According to MACE-MPA-0 (machine-learned potential), In3B2P3As2 (space group Imm2) has a lowest zone-centre optic mode frequency (negative when imaginary) of 37.70 cm^-1.

According to PET-OMAD-S (machine-learned potential), ordered CdS0.75Te0.25 (space group Cm, monoclinic) has a volume per atom of 27 Å³/atom.